First-principles data

With DFT-r2SCAN, we obtain for an In atom (bonded to 5 O; 4.00 Å from the defect) at interstitial H (charge -1; as H on metal; nearest metals Ga at 1.9 Å, Ga at 2.0 Å, In at 2.0 Å, Zn at 2.6 Å and In at 3.3 Å) in amorphous In-Ga-Zn oxide (In:Ga:Zn = 2:3:1) (remark: such values missed their lab check, which had only other elements; a learned potential made the glass; usually not the lowest form at this charge) a quadrupole coupling C_Q of ¹¹⁵In of 108 MHz and a field-gradient asymmetry η of 0.49.

With LAK on r2SCAN geometries, we obtain for an In atom (bonded to 5 O; 3.36 Å from the defect) at an O vacancy holding one H (charge +1; as H on metal; the missing O was bonded to 4 In; nearest metals In at 2.3 Å, In at 2.4 Å, In at 2.5 Å, In at 2.6 Å and In at 3.5 Å) in In2O3 in the amorphous state (remark: such values missed their lab check, which had only other elements; a learned potential made the glass) a quadrupole coupling C_Q of ¹¹⁵In of -265 MHz.

With HSE06 on r2SCAN geometries, we obtain for an In atom (bonded to 6 O; 3.85 Å from the defect) at an O vacancy (charge +2; the missing O was bonded to 4 In; nearest metals In at 2.0 Å, In at 2.2 Å, In at 2.3 Å, In at 2.3 Å and Ga at 3.4 Å) in amorphous In-Ga-Zn oxide (In:Ga:Zn = 10:1:1) (remark: such values missed their lab check, which had only other elements; a learned potential made the glass) a quadrupole coupling C_Q of ¹¹⁵In of -207 MHz.

With HSE06 on r2SCAN geometries, we obtain for an In atom (bonded to 7 O; to 6 O without the defect; 3.88 Å from the defect) at an O vacancy (charge +2; the missing O was bonded to 3 In and 1 Zn; nearest metals In at 2.1 Å, In at 2.4 Å, In at 2.7 Å, Zn at 2.8 Å and Zn at 3.4 Å) in amorphous In-Ga-Zn oxide (In:Ga:Zn = 2:1:3) (remark: such values missed their lab check, which had only other elements; a learned potential made the glass; includes a lasting rearrangement of the glass) a quadrupole coupling C_Q of ¹¹⁵In of -190 MHz.